SiC (P63mc), cleavage on the (10-10) plane, 6H polytype, a cut that shares one atomic plane's atoms between the two sides, with Si and C outermost on both sides | r2SCAN+rVV10 on r2SCAN geometries (remark: not checked against measurements; this cut was chosen for its relaxed work, and a flat one may break fewer bonds) | unrelaxed cleavage energy (total for both faces): 7.99 J/m² | σ_max of the rigid traction–separation curve (estimated at the r²SCAN peak position): 58.1 GPa
BaZrO3 (BZO) (#221), mode I cleavage on (110), cubic perovskite structure, a cut that shares one atomic plane's atoms between the two sides, with O outermost on both sides | r2SCAN+rVV10 on r2SCAN geometries (remark: not checked against measurements; this cut was chosen for its relaxed work, and a flat one may break fewer bonds) | unrelaxed cleavage energy (total for both faces): 5.02 J/m² | σ_max of the rigid traction–separation curve (estimated at the r²SCAN peak position): 30.0 GPa
FeAl (iron monoaluminide) (#221), mode I cleavage on (211), cut between atomic planes 1.16 Å apart, with Fe and Al outermost on both sides | PBEsol on rescaled r2SCAN geometries (remark: not checked against measurements) | unrelaxed cleavage energy (total for both faces): 6.21 J/m² | σ_max of the rigid traction–separation curve (estimated at the r²SCAN peak position): 37.2 GPa